[PBE] monoclinic ordered PbS0.5Se0.5 (space group C2/m, monoclinic): shortest distance from Pb to another atom = 2.998 Å